First-principles data

r²SCAN predicts that an O atom (bonded to 3 Ga; 4.00 Å from the defect) at an O vacancy (charge 0; the missing O was bonded to 2 In and 2 Ga; nearest metals Ga at 1.0 Å, Ga at 2.2 Å, In at 2.2 Å, In at 2.8 Å and Ga at 3.2 Å) in a-InGaO (In:Ga = 1:5) (remark: not checked against measurements; a learned potential made the glass; with the core hole its sign may differ) has an initial-state O 1s core-level binding energy shift relative to the O average in the defect-free film of 0.56 eV and a defect-induced initial-state shift in the O 1s binding energy of the same atom of 0.44 eV. r²SCAN predicts that an O atom (neighbours Ga at 1.87 Å (which has 4 O), In at 2.11 Å (5 O), In at 2.19 Å (6 O); 2.53 Å from the defect) at an O vacancy (charge +2; the missing O was bonded to 3 Ga; nearest metals Ga at 1.9 Å, Ga at 2.2 Å, Ga at 2.6 Å, In at 2.8 Å and Ga at 3.1 Å) in amorphous In-Ga oxide (In:Ga = 1:2) (remark: not checked against measurements; a learned potential made the glass; includes a lasting rearrangement of the glass; without the cell's charged background, about 0.2 eV higher per unit of positive charge; with the core hole its sign may differ) has an initial-state O 1s core-level binding energy shift relative to the O average in the defect-free film of 0.40 eV and a defect-induced initial-state shift in the O 1s binding energy of the same atom of 0.54 eV.